Q: What does r2SCAN give for ordered Ge$_{0.5}$Si$_{0.5}$O$_{2}$ (space group Cmmm) (under 3 GPa)?
A: The directional harmonic mean hole mass ⟨1/m$_{h}$*⟩⁻¹ is 1.276 m_0.

Task: estimate the r2SCAN result for Na2Cu2TeO6 (space group C2/m) (+1.5% uniaxial strain along [001]) (remark: doubtful).
Answer: directional harmonic mean hole mass ⟨1/m$_{h}$*⟩⁻¹ 3.635 m_0

Task: estimate the PBE result for CaSrTi$_{2}$O$_{6}$ (calcium strontium titanium oxide) (space group P4/mmm) (fixed CaSrHf$_{2}$O$_{6}$ cell) (remark: doubtful).
Answer: directional harmonic mean hole mass ⟨1/m$_{h}$*⟩⁻¹ 1.279 m_0

Task: estimate the LDA result for Mg$_{2}$TiSiO$_{6}$ (space group R-3) (R-3 ordering, 100% unlike pairs) (remark: doubtful).
Answer: directional harmonic mean hole mass ⟨1/m$_{h}$*⟩⁻¹ 2.754 m_0

Q: What does rev-vdW-DF2 give for TiCl$_{4}$ (titanium chloride) (space group P2/c) (remark: doubtful)?
A: The directional harmonic mean hole mass ⟨1/m$_{h}$*⟩⁻¹ is 2.133 m_0.

Q: What does PBEsol give for YAl$_{2}$N$_{3}$ (yttrium aluminum nitride) (space group Cmc2$_{1}$) (+2% [010] uniaxial strain) (remark: doubtful)?
A: The directional harmonic mean hole mass ⟨1/m$_{h}$*⟩⁻¹ is 1.414 m_0.

Task: estimate the PBEsol+D3(BJ) result for Al4Se3S (space group P3m1).
Answer: directional harmonic mean hole mass ⟨1/m$_{h}$*⟩⁻¹ 0.442 m_0

Q: What does PBE give for Sr$_{2}$ZrPbO$_{6}$ (strontium zirconium lead oxide) (space group P4/mmm) (remark: doubtful)?
A: The directional harmonic mean hole mass ⟨1/m$_{h}$*⟩⁻¹ is 1.262 m_0.

Task: estimate the optB88-vdW result for HfSiC$_{2}$ (space group P6$_{3}$mc) ((0001) plane strained biaxially by -1.6%).
Answer: directional harmonic mean hole mass ⟨1/m$_{h}$*⟩⁻¹ 0.286 m_0

Q: What does PBE give for TiSiC$_{2}$ (space group P6$_{3}$mc) ((0001) biaxial strain, ε$_{∥}$ = +3%, ε$_{⊥}$ = 0) (remark: doubtful)?
A: The directional harmonic mean hole mass ⟨1/m$_{h}$*⟩⁻¹ is 0.922 m_0.

Q: What does PBEsol give for wurtzite AlN?
A: The directional harmonic mean hole mass ⟨1/m$_{h}$*⟩⁻¹ is 0.645 m_0.

Task: estimate the PW91 result for MnZnS$_{2}$ (manganese zinc sulfide) (space group Cm) (remark: doubtful).
Answer: directional harmonic mean hole mass ⟨1/m$_{h}$*⟩⁻¹ 0.958 m_0

Q: What does PBE give for Li5SbO5 (space group C2/m) (remark: doubtful)?
A: The directional harmonic mean hole mass ⟨1/m$_{h}$*⟩⁻¹ is 1.605 m_0.

Q: What does vdW-DF-C09 give for ordered W$_{0.5}$Mo$_{0.5}$O$_{3}$ (space group Pmc2$_{1}$) ((001) plane strained biaxially by +1.5%)?
A: The directional harmonic mean hole mass ⟨1/m$_{h}$*⟩⁻¹ is 1.770 m_0.

Task: estimate the PBEsol result for K$_{2}$PO$_{3}$F (space group Pnma) (+1.2% [100] uniaxial strain) (remark: doubtful).
Answer: directional harmonic mean hole mass ⟨1/m$_{h}$*⟩⁻¹ 3.610 m_0

Task: estimate the PBEsol result for Cu$_{2}$AlGaO$_{4}$ (copper aluminum gallium oxide) (space group P-31m) (remark: doubtful).
Answer: directional harmonic mean hole mass ⟨1/m$_{h}$*⟩⁻¹ 4.029 m_0

Task: estimate the PBE result for Bi$_{2}$FeAlO$_{6}$ (bismuth iron aluminum oxide) (space group R-3) ((0001) plane strained biaxially by -2%) (remark: doubtful).
Answer: directional harmonic mean hole mass ⟨1/m$_{h}$*⟩⁻¹ 3.326 m_0

Task: estimate the PBE result for Cs2TeSe2 (space group Cmc21) (+1.6% uniaxial strain along [010]).
Answer: directional harmonic mean hole mass ⟨1/m$_{h}$*⟩⁻¹ 1.554 m_0, ΔE vs. the undeformed cell 0.502 meV per atom and uniaxial tensile stress (negative in compression) 0.294 GPa

Q: What does r2SCAN give for Sr$_{3}$AlAs$_{3}$ (strontium aluminum arsenide) (space group Cmce) (-3% [100] uniaxial strain)?
A: The directional harmonic mean hole mass ⟨1/m$_{h}$*⟩⁻¹ is 0.521 m_0, the ΔE vs. the undeformed cell is 6.549 meV per atom and the uniaxial tensile stress (negative in compression) is -2.454 GPa.

Task: estimate the PBE result for Sn3GeO8 (space group P2/m).
Answer: directional harmonic mean hole mass ⟨1/m$_{h}$*⟩⁻¹ 1.523 m_0

Task: estimate the vdW-DF-C09 result for K$_{2}$CaTiO$_{4}$ (potassium calcium titanium oxide) (space group Pmm2) (remark: doubtful).
Answer: directional harmonic mean hole mass ⟨1/m$_{h}$*⟩⁻¹ 1.899 m_0

Q: What does vdW-DF2 give for NaIO$_{2}$H$_{2}$ (space group Cmcm) (remark: doubtful)?
A: The directional harmonic mean hole mass ⟨1/m$_{h}$*⟩⁻¹ is 1.068 m_0.

Task: estimate the RPBE result for ZnSiCS (space group P3m1).
Answer: directional harmonic mean hole mass ⟨1/m$_{h}$*⟩⁻¹ 0.559 m_0

Task: estimate the r2SCAN result for a 2D slab of Bi$_{2}$Te$_{2}$S.
Answer: directional harmonic mean hole mass ⟨1/m$_{h}$*⟩⁻¹ 0.349 m_0

Q: What does PBEsol+D3(BJ) give for Cu$_{2}$InGaO$_{4}$ (copper indium gallium oxide) (space group P2/m) (-1% [100] uniaxial strain) (remark: doubtful)?
A: The directional harmonic mean hole mass ⟨1/m$_{h}$*⟩⁻¹ is 1.020 m_0.

Q: What does GLLB-SC give for cubic SrSnO3 (space group Pm-3m) (remark: doubtful)?
A: The directional harmonic mean hole mass ⟨1/m$_{h}$*⟩⁻¹ is 1.332 m_0.

Task: estimate the r2SCAN+D3(BJ) result for In8SSe6Te (space group No. 160) (under biaxial strain of -1% in the (0001) plane).
Answer: directional harmonic mean hole mass ⟨1/m$_{h}$*⟩⁻¹ 0.236 m_0

Task: estimate the LDA result for Pb3TiZr2O9 (space group Cmmm) (remark: doubtful).
Answer: directional harmonic mean hole mass ⟨1/m$_{h}$*⟩⁻¹ 0.440 m_0

Task: estimate the PBE result for MnZn$_{4}$S$_{5}$ (manganese zinc sulfide) (space group P3m1) ((11-20) plane strained biaxially by -1.6%) (remark: doubtful: the gap is so narrow that the bands may be inverted).
Answer: directional harmonic mean hole mass ⟨1/m$_{h}$*⟩⁻¹ 0.673 m_0

Task: estimate the rVV10 result for Y3In5N8 (space group Cmm2) (+1.2% biaxial strain in the (001) plane) (remark: doubtful).
Answer: directional harmonic mean hole mass ⟨1/m$_{h}$*⟩⁻¹ 0.537 m_0

Q: What does PBEsol give for SrFBr (space group P4/nmm) (on the lattice of SrFCl)?
A: The directional harmonic mean hole mass ⟨1/m$_{h}$*⟩⁻¹ is 0.960 m_0.

Q: What does GLLB-SC give for GaAl$_{2}$P$_{3}$ (gallium aluminum phosphide) (space group Cc) ((010) plane strained biaxially by +3.6%)?
A: The directional harmonic mean hole mass ⟨1/m$_{h}$*⟩⁻¹ is 0.336 m_0.